DFT results

bare Ru(0001) versus 4H-SiC(0001), with one OH on each top Si atom, initial uptake of bis(ethylcyclopentadienyl)ruthenium after the inhibitor (dimethylamino)trimethylsilane (100 Pa; a full layer wherever it stays), precursor at 10 Pa | transition-state theory on rev-vdW-DF2//r2SCAN+rVV10 (no better than guessing on published processes) (remark: this method missed its lab check on sticking probabilities; first steps on ideal surfaces, not a film's selectivity; this approach missed its lab check on selectivity; uptake on Ru(0001) is rough; uptake on hydroxylated SiC may be too high) | log10 of the uptake rate on Ru(0001) over that on hydroxylated SiC (150 °C): 25.1 | log10 of the uptake rate on Ru(0001) over that on hydroxylated SiC (250 °C): 20.3 | log10 of the uptake rate on Ru(0001) over that on hydroxylated SiC (350 °C): 17.0